## amorphous In-Ga-Zn-O (In:Ga:Zn = 1:4:1), Ga atom (bonded to 4 O at 1.80 to 1.87 Å) (the lower in coupling of 2 such), sample 2, generated by quenching, no defect introduced
r²SCAN with semicore states results
remark: such values missed their lab check; a learned potential made the glass
⁷¹Ga quadrupolar coupling constant C_Q: 14.9 MHz

## amorphous Ga-Zn oxide (Ga:Zn = 2:1), Ga atom (bonded to 4 O at 1.80 to 1.88 Å), defect-free, quenched sample 1
HSE06 on r²SCAN geometries results
remark: such values missed their lab check; a learned potential made the glass
⁷¹Ga quadrupolar coupling constant C_Q: 15.6 MHz